Computed values

SiO2 (space group I41/amd) | rSCAN (remark: doubtful: it includes the strain energy of another functional's geometry) | energy relative to the P41212 structure: 189.3 meV/atom